Calculated properties

According to PBEsol, MgSc3Pt2 (space group Pmc21) has a density of states within about 0.4 eV of the Fermi level of 0.851 states/eV per atom.
At the rVV10 level, an arsenic substitutional on sulfur (As_{S}) (site 4 of 4) in Ta2NbWS8 (space group Pmm2, no. 25) (1 out of 32) shows a density of states within about 0.4 eV of the Fermi level of 0.593 states/eV per atom.
According to HSE06, a neutral Mo vacancy (site 3 of 5) in Mo12PtGe3 (space group Pmmm) (32-atom cell) has a density of states within about 0.4 eV of the Fermi level of 0.510 states/eV per atom.
According to HSE12s+SOC, a lithium substitutional on platinum (Li_{Pt}) in Pt2B (space group P63/mmc, no. 194) (1 out of 16) has a density of states within about 0.4 eV of the Fermi level of 0.348 states/eV per atom.